Simulation summary

Formula  Symmetry  System  Method  Remark  Result  observed
BaGe3  I4/mmm  no spin  r²SCAN  -  volume 24.6 Å³/atom  -
LaMg4Ag2  P42/mnm  -  r2SCAN+rVV10  -  energy of formation -0.20 eV/atom  -
Cd8OS7Se8Zn8  P1  spin polarisation off  r²SCAN  -  volume 23.3 Å³/atom  -
CdMg2O3  P-3m1  -  a search for surface states (r2SCAN)  -  computed reach of empty surface states into the gap 0.23 eV; computed reach of filled surface states into the gap 0.00 eV; computed part of the gap that surface states fill 0.23 eV  -
CuIn3P2Te2  P-4m2  -  HSE06  -  complexity factor of the holes in HSE06 0.8; hole mass in HSE06, in the lightest direction 0.27 mₑ; hole mass in HSE06, in the heaviest direction 0.81 mₑ; least vertical distance from the holes' band to the next, near its edge, in HSE06 0.16 eV; assured complexity factor of the holes in HSE06 0.8; assured density-of-states mass of the holes in HSE06 0.31 mₑ  -
CaMgF4  C2/c  -  HSE06  -  computed band gap 9.29 eV  -
Mg4Mo2O9  C2/c  -  r2SCAN+U  -  shear modulus 72 GPa; Young's modulus 188 GPa  -
face-centered cubic Co(211) surface  -  -  r²SCAN  -  work function 4.61 eV  Co (fcc, Fm-3m): work function = 5 eV
CoAl31O48  R3  -  r²SCAN  -  shear modulus 165 GPa; Young's modulus 407 GPa  -
CuLa2O16RbW4  P1  -  HSE06  -  volume 14.5 Å³/atom  -
CaCr2F12  R-3  -  r2SCAN+rVV10  -  barrier to sliding 1.77 meV/Å²; barrier to sliding, at the harder gap if there are two 1.77 meV/Å²  -
AlTiZr(11-24) surface  P63/mmc  -  r²SCAN  -  surface energy 1.98 J/m2  -
LuInO3  P63cm  -  r²SCAN  -  computed band gap 2.29 eV  -
Fe2O5Sr2(012) surface  Fmmm  slab: large  the study of adsorption in HSE06 (starting from r2SCAN's structures)  -  adsorption energy of OH by HSE06 0.19 eV  -
La3AlTe6  Cmc21  -  r2SCAN+rVV10  -  density 5.61 g/cm³; energy above competing phases 30 meV/atom; cohesive energy 4.66 eV/atom  -
GeLa2S5  P21/c  -  r²SCAN  -  bulk modulus 59 GPa  -
Ir4Ru5(301) surface  I4/mmm  -  r²SCAN  on (301), next to Ir and Ru  barrier to splitting gaseous N2 in r2SCAN 0.85 eV; barrier to splitting adsorbed N2 in r2SCAN 1.51 eV; transition-state energy for splitting N2 in r2SCAN 0.85 eV; energy of N2's fragments side by side in r2SCAN -1.77 eV  -
Al2CTe  I-42d  -  HSE06  -  energy of formation -0.25 eV/atom  -
Lu2O5Zr  Cmcm  -  an estimate of Ce³⁺'s light (r2SCAN+U ΔSCF and a learned potential's force constants, scaled to measurement)  -  estimated energy of Ce³⁺'s 5d-4f emission 2.70 eV  -
Pd8In2Te  P4/mmm  -  r²SCAN  -  density 10.79 g/cm³; energy above competing phases -7 meV/atom; cohesive energy 4.09 eV/atom; states at Fermi level 0.27 per eV per atom  -
Mg3Pr4Rh2(001) surface  P2/m  slab: large  RPBE  -  adsorption energy of CH3 by RPBE 0.63 eV  -
Zr3WN6  Cmc21  -  r2SCAN, of the electrons alone, at long wavelengths  -  refractive index 2.952; birefringence 0.197  -
2H-S2W  P63/mmc  -  r2SCAN+rVV10  -  bulk modulus 61 GPa  bulk modulus = 61 GPa
MoPt7Rh16  Cm  -  r²SCAN  -  volume 14.2 Å³/atom  -
Ba5Ir4NaO18  P1  -  r²SCAN  -  shear modulus 24 GPa; Young's modulus 63 GPa  -
Mn3Ga2Si3O12  Ia-3d  -  r2SCAN+U  the magnetic order is undecided  largest atomic moment 4.38 μB; magnetisation 0.00 T; lead of parallel spins over the best other order -3 meV per magnetic atom  -
RuV2(101) surface  I4/mmm  -  r²SCAN  -  work function 3.70 eV  -
ReW3(211) surface  Pm-3n  -  r²SCAN  -  surface energy 3.67 J/m2  -
NiPrRh  Imma  -  r²SCAN  -  volume 17.4 Å³/atom  -
CaCu5-type LaNi5(11-21) surface  P6/mmm  -  r²SCAN  -  work function 3.73 eV  LaNi5 (phase not stated): work function = 3.47 eV (1200 to 1450 K, thermionic, at maximum emission current, thermionic emission)
CuAu-ordered CuInSe2  -  -  r2SCAN+rVV10  -  energy of formation -0.54 eV/atom  CuInSe2 (I-42d): formation enthalpy = -200 kJ/mol
GaSiTi(010) surface  Cmcm  -  the study of adsorption in the RPA (on RPBE's orbitals and structures)  -  energy of CO on one atom less that at its best other site, in the RPA 0.03 eV  -